trigonal AmNaPO4 in P3m1 | HSE06 | calculated min. direct gap 1.68 eV
monoclinic Bi3Y6SbSe2 in C2/m | r2SCAN+rVV10 | V/N 28 Å³/atom